First-principles data

Ge₂BiSbTeSe₄ in #8 / HSEsol (remark: doubtful: it includes the strain energy of another functional's geometry) / ΔH_mix relative to Ge₂BiSbTe₅ (Cm) and Ge₂BiSbSe₅ (Cm) 14.48 meV/atom
Ge₂BiSbTe₂Se₃ in #8 / PBE (remark: doubtful: the cell and its end members may not have kept one structure) / ΔH_mix relative to Ge₂BiSbTe₅ (Cm) and Ge₂BiSbSe₅ (Cm) 3.674 meV/atom